First-principles data

HSE06 hybrid DFT predicts that the Cd_Hf defect in o-HfO₂ (No. 29) (remark: this charge state isn't settled) has a nearest-neighbour distance d_NN of Cd (neighbour: O), charge -2 of 2.13 Å and an off-center displacement of Cd (charge state -2) of 0.08 Å.